First-principles data

At the GGA-PBEsol level, orthorhombic ordered In0.75Al0.25Sb0.25As0.75 [#25] shows a Voigt–Reuss–Hill shear modulus of 26.35 GPa, a Young's modulus E in the Hill approximation of 68.07 GPa, a VRH Poisson's ratio of 0.291, an estimated Vickers hardness (empirical correlation) of 3.980 GPa, a longitudinal sound velocity vl (polycrystalline) of 4.126 km s⁻¹ and a polycrystalline transverse sound velocity of 2.238 km s⁻¹. At the EAM (force field) level, orthorhombic CoNiTa [#74] shows a Voigt–Reuss–Hill shear modulus of 70.88 GPa, a Young's modulus E in the Hill approximation of 188.3 GPa, a maximum zone-centre vibrational frequency of the computational cell of 420.4 cm^-1, a VRH Poisson's ratio of 0.328, a longitudinal sound velocity vl (polycrystalline) of 4.641 km s⁻¹ and a polycrystalline transverse sound velocity of 2.347 km s⁻¹. According to SevenNet-0 (machine-learned potential), hexagonal ordered Hf2In0.5Ga0.5C [#187] has a Voigt–Reuss–Hill shear modulus of 48.84 GPa, a Young's modulus E in the Hill approximation of 129.4 GPa, a stiffness matrix element C11 of 197.8 GPa, a stiffness matrix element C12 of 84.06 GPa, a stiffness matrix element C13 of 92.39 GPa and a stiffness matrix element C33 of 173.3 GPa. According to SevenNet-l3i5 (machine-learned potential), RhCo2Al4 [R-3m] has a Voigt–Reuss–Hill shear modulus of 66.68 GPa, a Young's modulus E in the Hill approximation of 173.9 GPa, a stiffness matrix element C11 of 234.1 GPa, a stiffness matrix element C12 of 96.34 GPa, a stiffness matrix element C13 of 100.1 GPa and a stiffness matrix element C33 of 270.5 GPa. According to SevenNet-l3i5 (machine-learned potential), Nb2WAl3 [R-3m] has a Voigt–Reuss–Hill shear modulus of 73.90 GPa, a Young's modulus E in the Hill approximation of 193.8 GPa, a stiffness matrix element C11 of 262.0 GPa, a stiffness matrix element C12 of 129.5 GPa, a stiffness matrix element C13 of 111.7 GPa and a stiffness matrix element C33 of 309.8 GPa. At the PET-MAD-S 1.6 (machine-learned potential) level, AgZn2Ga [R3m] shows a Voigt–Reuss–Hill shear modulus of 19.34 GPa, a Young's modulus E in the Hill approximation of 53.71 GPa, a stiffness matrix element C11 of 96.32 GPa, a stiffness matrix element C12 of 66.65 GPa, a stiffness matrix element C13 of 66.69 GPa and a stiffness matrix element C33 of 144.8 GPa. According to MACE-MPA-0 (machine-learned potential), orthorhombic Ag2CuIn [#25] (remark: doubtful: it relaxed to a cell whose proportions differ from the given one's by over 8%) has a Voigt–Reuss–Hill shear modulus of 14.17 GPa, a Young's modulus E in the Hill approximation of 40.13 GPa, a stiffness matrix element C11 of 81.97 GPa, a stiffness matrix element C12 of 79.05 GPa, a stiffness matrix element C13 of 77.11 GPa and a stiffness matrix element C33 of 87.55 GPa. At the GGA-PBEsol level, KHgInBr6 [P312] shows a Voigt–Reuss–Hill shear modulus of 4.32 GPa, a Young's modulus E in the Hill approximation of 11.70 GPa, a stiffness matrix element C11 of 29.37 GPa, a stiffness matrix element C12 of 17.74 GPa and a stiffness matrix element C13 of 9.48 GPa. At the MACE-MPA-0 (machine-learned potential) level, rhombohedral C2Nb2Ti [#166] shows a Voigt–Reuss–Hill shear modulus of 111.6 GPa, a Young's modulus E in the Hill approximation of 294.3 GPa, a stiffness matrix element C11 of 494.8 GPa, a stiffness matrix element C12 of 189.3 GPa, a stiffness matrix element C13 of 160.9 GPa and a stiffness matrix element C33 of 435.5 GPa. At the SevenNet-l3i5 (machine-learned potential) level, orthorhombic Mn2SiSnY [#63] shows a Voigt–Reuss–Hill shear modulus of 41.50 GPa, a Young's modulus E in the Hill approximation of 108.9 GPa, a maximum zone-centre vibrational frequency of the computational cell of 348.5 cm^-1, an energy of mixing ΔE_mix (reference states: YMn2Si2 and YMn2Sn2, both in space group I4/mmm) of 15.64 meV per atom, a VRH Poisson's ratio of 0.312 and a longitudinal sound velocity vl (polycrystalline) of 4.863 km s⁻¹. According to r²SCAN, rock-salt calcium monoselenide [#225] has a Voigt–Reuss–Hill shear modulus of 36.13 GPa, a Young's modulus E in the Hill approximation of 88.07 GPa, a stiffness matrix element C11 of 116.8 GPa, a stiffness matrix element C12 of 19.82 GPa, a stiffness matrix element C44 of 29.62 GPa and a maximum zone-centre vibrational frequency of the computational cell of 198.5 cm^-1. At the PET-OMat-S (machine-learned potential) level, CaYAu2Ga4 [Amm2] shows a Voigt–Reuss–Hill shear modulus of 38.40 GPa, a Young's modulus E in the Hill approximation of 98.07 GPa, a VRH Poisson's ratio of 0.277, a longitudinal sound velocity vl (polycrystalline) of 3.849 km s⁻¹, a polycrystalline transverse sound velocity of 2.138 km s⁻¹ and a ΘD (elastic) of 262.0 K.